Simulation summary

Calculations on Ga$_7$Au$_2$Sc (I4/mmm, #139) with DFT-PBEsol yield a volume of 17.9 Å³ per atom.